DFT results

We ran transition-state theory on HSE06-D3(BJ)//r²SCAN+rVV10 on the reaction O-H* + MoO2Cl2 → O-MoO2Cl* + HCl at a full inhibitor layer of phenol (bound by phenol + OH* → C6H5O* + H2O; 4.1 per nm²), less one molecule per cell, on a-SiO2 with a surface OH coverage of 4.1 per nm² (in-plane cell area 1.45 nm², pressure of the gas 10 Pa) (remark: not checked against measurements; one patch of a glass that a learned potential made; the slab has a lower form; with estimated vibrations) and found that its Ea(from adsorbed state, 400 °C) in the Arrhenius rate law is 1.54 eV, its log10 of the first-order rate constant for reaction of the adsorbed species, in s⁻¹, at 400 °C is 0.2, its log kb (base 10, backward reaction, s⁻¹) at 400 °C is 11.6 and its log10 of the reaction probability at 400 °C is -12.4. We ran transition-state theory on HSE06-D3(BJ)//r²SCAN+rVV10 on the reaction Si-H* + NiCp2 → Si-Ni(C5H5)* + CpH (NiCp2 = bis(cyclopentadienyl)nickel) on Si(100)-(2×1), with one H on each dimer atom (1.18 nm² cell, gas at 10 Pa) (remark: r2SCAN+rVV10 missed its lab check on sticking probabilities; a spin crossing wasn't calculated; its electronic state is in doubt) and found that its Ea(from adsorbed state, 250 °C) in the Arrhenius rate law is 1.20 eV, its log10 of the first-order rate constant for reaction of the adsorbed species, in s⁻¹, at 250 °C is -0.3, its log kb (base 10, backward reaction, s⁻¹) at 250 °C is 10.7 and its log10 of the reaction probability at 250 °C is -11.6. When the reaction [C4H9S]* + Ru(cymene)(chd) → [C4H9S]Ru(cymene)* + chd (Ru(cymene)(chd) = (1,3-cyclohexadiene)(p-cymene)ruthenium) at a full inhibitor layer of butanethiol (bound by BuSH → C4H9S* + ½ H2; 5.6 per nm²) on bare TiN(100) (1.78 nm² cell, gas at 10 Pa) is calculated with transition-state theory on rev-vdW-DF2//r²SCAN+rVV10 (remark: not checked against measurements; from a constrained structure, not a true saddle; its electronic state is in doubt; the reference layer relaxed to a lower form; with estimated vibrations), the Ea(from adsorbed state, 250 °C) in the Arrhenius rate law is 6.89 eV, the log10 of the first-order rate constant for reaction of the adsorbed species, in s⁻¹, at 250 °C is -53.8 and the log10 of the reaction probability at 250 °C is -69.2. We ran transition-state theory on r²SCAN+rVV10 on the reaction CoCp(CO)2 → Co(C5H5)(CO)* + CO* (CoCp(CO)2 = dicarbonyl(cyclopentadienyl)cobalt) at a full inhibitor layer of (dimethylamino)trimethylsilane (bound by SiMe3(NMe2) → SiC5H14N* + ½ H2; 2.0 per nm²), less one molecule per cell, on Co(0001) (clean surface) (in-plane cell area 1.47 nm², pressure of the gas 10 Pa) (remark: not checked against measurements; with estimated vibrations) and found that its Ea(from adsorbed state, 250 °C) in the Arrhenius rate law is 0.13 eV, its log10 of the prefactor of the reaction from the adsorbed state in s⁻¹ at 250 °C is 13.1, its log10 of the first-order rate constant for reaction of the adsorbed species, in s⁻¹, at 250 °C is 11.9, its log kb (base 10, backward reaction, s⁻¹) at 250 °C is 8.7 and its base-10 logarithm of the per-site forward rate in s⁻¹ at 250 °C, assuming no reverse reaction is 4.2. When the reaction Hf(NMe2)4 → HfC8H24N4(H)* (in which the surface's O-H bond parts, with what it took from the surface in brackets; Hf(NMe2)4 = tetrakis(dimethylamido)hafnium) at a full inhibitor layer of 1-hexyne (bound by BuCCH + OH* → C6H9* + H2O; 5.0 per nm²), less one molecule per cell, on a-HfO2 with a surface OH coverage of 6.7 per nm² (in-plane cell area 1.19 nm², pressure of the gas 10 Pa) is calculated with transition-state theory on r²SCAN+rVV10 (remark: not checked against measurements; from a constrained structure, not a true saddle; one patch of a glass that a learned potential made; the top may be a constrained point on the way into the layer; with estimated vibrations), the Ea(from adsorbed state, 250 °C) in the Arrhenius rate law is 0.31 eV, the log10 of the prefactor of the reaction from the adsorbed state in s⁻¹ at 250 °C is 7.5, the log10 of the first-order rate constant for reaction of the adsorbed species, in s⁻¹, at 250 °C is 4.5, the log kb (base 10, backward reaction, s⁻¹) at 250 °C is 9.3 and the base-10 logarithm of the per-site forward rate in s⁻¹ at 250 °C, assuming no reverse reaction is -3.6. We ran transition-state theory on r²SCAN+rVV10 on the reaction Hf(NMe2)4 → C8H23HfN4* + H* (by C-H scission; Hf(NMe2)4 = tetrakis(dimethylamido)hafnium) at a full inhibitor layer of CF3C2H4SH (bound by CF3C2H4SH → C3H4SF3* + ½ H2; 5.7 per nm²), less one molecule per cell, on Ru(0001) (clean surface) (in-plane cell area 1.57 nm², pressure of the gas 10 Pa) (remark: not checked against measurements; an unconfirmed saddle; the reference layer relaxed to a lower form; with estimated vibrations) and found that its Ea(from adsorbed state, 250 °C) in the Arrhenius rate law is 1.49 eV, its log10 of the prefactor of the reaction from the adsorbed state in s⁻¹ at 250 °C is 8.6, its log10 of the first-order rate constant for reaction of the adsorbed species, in s⁻¹, at 250 °C is -5.8 and its log10 of the reaction probability at 250 °C is -20.4. We ran transition-state theory on r²SCAN+rVV10 on the reaction MoO2Cl2 → MoO2Cl* + Cl* at a full inhibitor layer of (dimethylamino)trimethylsilane (bound by SiMe3(NMe2) + H* → SiC3H9* + C2H7N; 2.8 per nm²) on hydroxylated wurtzite ZnO(0001), with 5.6 bridging OH per nm² (1.44 nm² cell, gas at 10 Pa) (remark: not checked against measurements; from a constrained structure, not a true saddle; the polar slab has an unscreened field; the top may be a constrained point on the way into the layer; with estimated vibrations) and found that its Ea(from adsorbed state, 400 °C) in the Arrhenius rate law is 0.46 eV, its log10 of the prefactor of the reaction from the adsorbed state in s⁻¹ at 400 °C is 11.2, its log10 of the first-order rate constant for reaction of the adsorbed species, in s⁻¹, at 400 °C is 7.7 and its base-10 logarithm of the per-site forward rate in s⁻¹ at 400 °C, assuming no reverse reaction is -3.5. We ran transition-state theory on r²SCAN+rVV10 on the reaction [C4H9O3P]H* + Ru(EtCp)2 → [C4H9O3P]Ru(EtCp)* + EtCpH (Ru(EtCp)2 = bis(ethylcyclopentadienyl)ruthenium) at a full inhibitor layer of butylphosphonic acid (bound by BuPO3H2 + OH* → PC4H10O3* + H2O; 3.4 per nm²) on amorphous MoO3 with an OH density of 4.1 nm⁻², as a model of native Mo oxide (in-plane cell area 1.46 nm², pressure of the gas 10 Pa) (remark: not checked against measurements; its electronic state is in doubt; may be too low, as electrons probably enter the slab's coarsely sampled conduction band; one patch of a glass that a learned potential made; with estimated vibrations) and found that its Ea(from adsorbed state, 250 °C) in the Arrhenius rate law is 2.40 eV, its log10 of the prefactor of the reaction from the adsorbed state in s⁻¹ at 250 °C is 13.9, its log10 of the first-order rate constant for reaction of the adsorbed species, in s⁻¹, at 250 °C is -9.2 and its base-10 logarithm of the per-site forward rate in s⁻¹ at 250 °C, assuming no reverse reaction is -18.1. When the reaction HfCp(OMe)3 → Hf(C5H5)(OMe)2* + OMe* (HfCp(OMe)3 = (cyclopentadienyl)trimethoxohafnium) at a full inhibitor layer of acetylacetone (enol) (bound by Hacac → C5H7O2* + ½ H2; 2.7 per nm²) on bare Cu(111) (1.48 nm² cell, gas at 10 Pa) is calculated with transition-state theory on optB88-vdW//r²SCAN+rVV10 (remark: not checked against measurements; an unconfirmed saddle; the inhibitors move aside, over an unknown barrier; with estimated vibrations), the Ea(from adsorbed state, 250 °C) in the Arrhenius rate law is 0.44 eV, the log10 of the first-order rate constant for reaction of the adsorbed species, in s⁻¹, at 250 °C is 6.2 and the base-10 logarithm of the per-site forward rate in s⁻¹ at 250 °C, assuming no reverse reaction is -1.2. We ran transition-state theory on r²SCAN+rVV10 on the reaction O-H* + Hf(NMe2)4 → O-Hf(NMe2)3* + HNMe2 (Hf(NMe2)4 = tetrakis(dimethylamido)hafnium) on (0001)-oriented hexagonal La2O3 with a hydroxyl-terminated surface carrying 10.0 OH sites per nm² (in-plane cell area 1.20 nm², pressure of the gas 10 Pa) (remark: this method missed its lab check on sticking probabilities; a lower path may exist; includes a rearrangement of the surface; other bonds change too; the slab has a lower form; the surface has many forms, and lower ones may exist) and found that its Ea(from adsorbed state, 250 °C) in the Arrhenius rate law is 0.20 eV, its log10 of the prefactor of the reaction from the adsorbed state in s⁻¹ at 250 °C is 12.9 and its log10 of the first-order rate constant for reaction of the adsorbed species, in s⁻¹, at 250 °C is 11.0. We ran transition-state theory on optB88-vdW//r²SCAN+rVV10 on the reaction C6H11O* + H2 → C6H12O + H* at a full inhibitor layer of 3-hexyne (bound by hexyne + H* → C6H11*; 2.8 per nm²) on Co native oxide surface model: wurtzite CoO(0001), 5.7 OH/nm², all bridging (in-plane cell area 1.40 nm², pressure of the gas 10 Pa) (remark: r2SCAN+rVV10 missed its lab check on layers' densities and losses; this method nearly closes the oxide's gap) and found that its Ea(from adsorbed state, 250 °C) in the Arrhenius rate law is 1.00 eV, its log10 of the first-order rate constant for reaction of the adsorbed species, in s⁻¹, at 250 °C is -1.2, its log kb (base 10, backward reaction, s⁻¹) at 250 °C is 13.0, its −kB d ln k_des/d(1/T) of the gaseous product at 250 °C is 0.88 eV, its log10 of the desorption rate constant of the gaseous product in s⁻¹ at 250 °C is 11.0 and its log10 of the reaction probability at 250 °C is -14.3. When the reaction O-H* + MoO2Cl2 → O-MoO2Cl* + HCl at a full inhibitor layer of (dimethylamino)dimethyl(3,3,3-trifluoropropyl)silane (bound by SiMe2(C2H4CF3)(NMe2) + H* → SiC5H10F3* + C2H7N; 1.8 per nm²) on amorphous Al2O3 with 7.2 OH per nm² (1.11 nm² cell, gas at 10 Pa) is calculated with transition-state theory on HSE06-D3(BJ)//r²SCAN+rVV10 (remark: not checked against measurements; from a constrained structure, not a true saddle; one patch of a glass that a learned potential made; the slab has a lower form; with estimated vibrations), the Ea(from adsorbed state, 400 °C) in the Arrhenius rate law is 0.74 eV, the log10 of the first-order rate constant for reaction of the adsorbed species, in s⁻¹, at 400 °C is 5.0 and the log10 of the reaction probability at 400 °C is -8.8.